Calculated properties

## aluminium sulphide (Cm)
HSE06+D3(BJ) results
highest phonon frequency at q = 0 for the cell used in the calculation: 561.4 cm-1

## I₂Cl (C2)
r²SCAN+D3(BJ) results
remark: doubtful: it relaxed to a cell whose proportions differ from the given one's by over 8%
highest phonon frequency at q = 0 for the cell used in the calculation: 254.2 cm-1